Calculated properties

| Crystal | System | Method | Remark | Result |
|---|---|---|---|---|
| AlFI on Al-terminated NiAl(100) | - | optB88-vdW//rev-vdW-DF2 | the same calculation in rev-vdW-DF2 missed its lab check; some starts fell apart, so it may be short-lived | E_form using solid Al and HF, HI and H2 gases as references -4.23 eV |
| amorphous oxide with a metal composition of In:Ga:Zn = 2:1:3 | Zn atom (bonded to 4 O; to 5 O without the defect; 2.53 Å from the defect) at an O vacancy holding one H (charge -1; as H on metal; the missing O was bonded to 2 In, 1 Ga and 1 Zn; nearest metals In at 2.0 Å, In at 2.2 Å, Zn at 2.5 Å, Ga at 3.0 Å and Zn at 3.1 Å) | LAK on r2SCAN geometries | such values missed their lab check; a learned potential made the glass; metals trap two of the electrons, and in HSE06 such forms are almost never as stable as charge +1 | C_Q(⁶⁷Zn) -34.2 MHz |